When an O atom (bonded to 5 Zn; 3.52 Å from the defect) at an O vacancy (charge 0; the missing O was bonded to 1 In, 2 Ga and 1 Zn; nearest metals Ga at 1.7 Å, Zn at 1.8 Å, In at 2.4 Å, Ga at 2.5 Å and Ga at 3.4 Å) in amorphous InGaZnO4 of low density (5.53 g/cm³) is calculated with HSE06 on r2SCAN geometries (remark: such values missed their lab check; a learned potential made the glass), the C_Q(¹⁷O) is 2.56 MHz.